Simulation summary

Within HSE06 on r2SCAN geometries, a Ga atom (bonded to 6 O; to 5 O without the defect; 3.61 Å from the defect) at an O vacancy (charge 0; the missing O was bonded to 3 In and 1 Zn; nearest metals In at 1.5 Å, In at 2.0 Å, In at 2.4 Å, Zn at 2.5 Å and Zn at 3.1 Å) in amorphous InGaZnO<sub>4</sub> (a-InGaZnO<sub>4</sub>) (remark: such values missed their lab check; a learned potential made the glass) is found to have a quadrupole coupling C_Q of ⁷¹Ga of -23.9 MHz.